First-principles data

MACE-MPA-0+D3(BJ) (machine-learned potential) predicts that NbCl3Br in C2/m has a volume per atom of 26.9 Å³/atom.
DFT-PBEsol gives Sb substituting for Te (4-fold site) in Cs2Te3 in Immm (1 in 21) an energy of substitution of 0.50 eV.
vdW-DF-C09 predicts that a sheet of Sn2InSbTe5 in Cmc21 (2 layers) has a CBM effective mass of 0.21 m_0.
PBEsol0 gives Be substituting for In (site 2 of 2) in bixbyite In2O3 in Ia-3 (1 in 16) (remark: doubtful: the cell isn't fully relaxed) a calculated largest energy gap near the Fermi level of 2.446 eV, a calculated gap between the highest occupied and lowest unoccupied levels of 2.446 eV, a net μ_spin per cell of 1 μ_B and a largest atomic spin magnetic moment of 0.756 μ_B. As measured, undoped In2O3 (Ia-3) has a band gap of 2.6 eV (298 K, indirect).
DFT-PBEsol predicts that a (101̄0)-oriented C14 Laves phase Cd₂Yb surface (t_film = 15.4 Å) has a γ_surf of 0.86 J m⁻².
DFT-PBEsol predicts that As substituting for S (next to 2 S) in NaTlS3 in Cm (1 in 18) has an energy of substitution of 0.27 eV.
DFT (LDA) gives the (11-20) surface of CoAuAgSn2 in P3m1 (8.7 Å film) a DOS near EF (about ±0.2 eV) of 0.758 states/eV per atom, a spin polarisation of the electronic states near the Fermi level of -21.89 % and a largest atomic spin magnetic moment of 0.995 μ_B.
PET-MAD-S 1.6+D3(BJ) (machine-learned potential) predicts that tungsten dinitride in P6₄22 has a formation energy of -0.27 eV per atom.
SCAN+rVV10 predicts that the (100) surface of Mo2CoNi in I4/mmm (7.4 Å film) has a DOS near EF (about ±0.2 eV) of 0.794 states/eV per atom, a spin polarisation of the electronic states near the Fermi level of 11.61 % and a largest atomic spin magnetic moment of 1.619 μ_B.
DFT-PBEsol predicts that Cu₃Fe₂Ni₃ in Cmmm has a volume per atom of 11.0 Å³/atom.
MACE-MPA-0 (machine-learned potential) predicts that Hg₈Se₃STe₄ in C2 has a speed of sound (shear waves, polycrystal) of 1.358 km s⁻¹ and a Debye temperature ΘD from the average sound velocity of 140.7 K.
DFT (r2SCAN) predicts that a neutral Cu-on-Mn antisite in MnCu2O5 in C2/m (32-atom cell, from the pure elements) has a formation energy E_f of 6.00 eV.
hybrid DFT (HSE06) gives a (110)-oriented Ag₂AuPt surface in Pmm2 (t_film = 9.2 Å) (remark: doubtful) a DOS near EF (about ±0.2 eV) of 0.277 states/eV per atom.
DFT-PBEsol predicts that BiAgSrSe₃ in P2₁/m has a formation energy of -0.85 eV per atom.
HISS gives In₅CoYb in P4/mmm (remark: doubtful) a DOS near EF (about ±0.4 eV) of 0.336 states/eV per atom.
rev-vdW-DF2 gives InCu₃Ag in P1̄ a DOS near EF (about ±0.4 eV) of 0.303 states/eV per atom.
DFT-PBEsol gives neutral Ni(Ru) in NiRu₂Ba₃O₉ in P3̄m1 (supercell size: 30 atoms) (remark: not the ground state; doubtful: the moment doesn't fit the electron count, so bands are partly filled on this k-mesh) a DOS near EF (about ±0.4 eV) of 0.613 states/eV per atom, a spin polarisation of the electronic states near the Fermi level of 3.45 %, a net μ_spin per cell of 4.175 μ_B and a largest atomic spin magnetic moment of 1.587 μ_B.
vdW-DF-cx predicts that Al(Ga) in Sn₆GaBa₂ in Fm3̄m (substitution level 1/4) has a DOS near EF (about ±0.4 eV) of 0.544 states/eV per atom.
hybrid DFT (HSE06) gives the (11-20) surface of GaAlAs2 in P-3m1 (5.6 Å film) (remark: doubtful: the cell's symmetry or starting geometry may have kept it from a lower structure) an electron work function of 5.41 eV.
DFT (LDA) predicts that SrGe₂O₅ in P1̄ has a CBM effective mass of 0.33 m_0.
vdW-DF-C09 predicts that the (11-20) surface of Ba2MgAu in R3m (14.2 Å film) has an electron work function of 1.66 eV.
SG4 gives a neutral Sr vacancy (6-fold site) in Sr3MgCu3 in P21/m (28-atom cell) a DOS near EF (about ±0.4 eV) of 0.575 states/eV per atom.
MACE-MPA-0+D3(BJ) (machine-learned potential) gives Hg3In2GaTe3I3 in P31m a volume per atom of 35.1 Å³/atom.
DFT (r2SCAN) gives neutral V(Hf) in ZrHfC in P3m1 (supercell size: 27 atoms) a DOS near EF (about ±0.4 eV) of 0.684 states/eV per atom.